First-principles data

NaCaTiTaO6 (P21, No. 4), wavelength: 365 by HSE06 with independent particles, at 365 nm → n at 365 nm (HSE06, for ħω < direct Eg) 2.26, refractive-index anisotropy Δn at 365 nm from the HSE06 electronic structure (when below the direct energy gap) 0.031